Calculated properties

monoclinic IrTeSe4 in C2/m; r2SCAN+rVV10 (remark: metallic, and in good metals electrons carry most of the heat); B/G ratio: 1.75; vl: 3.21 km/s; transverse acoustic velocity: 1.83 km/s; Debye-averaged speed of sound: 2.03 km/s; ΘD: 213 K; κph,min: 0.47 W/(m·K)